Simulation summary

We ran r2SCAN on tetragonal CuHfSiAs [P4/nmm, #129] and found that its ρ is 9.03 g/cc, its energy relative to the most stable decomposition products is 12 meV per atom, its E_coh per atom is 5.04 eV per atom and its DOS(EF) is 0.15 per eV per atom.
We ran r2SCAN+rVV10 on a neutral Se vacancy (V_Se) in monoclinic Be₂ZnSe₃ [Cc, #9] and found that its M_tot(with vacancy) − M_tot(pristine) is 0.00 Bohr magnetons.
We ran r2SCAN on rhombohedral Ta₂Zr₂C₃ [R3̄m, #166] and found that its average volume per atom is 13.4 Å3/atom.
We ran r2SCAN on Zr2Fe3Al [P63/mmc] and found that its highest Γ-point phonon frequency without LO–TO splitting is 367 cm-1.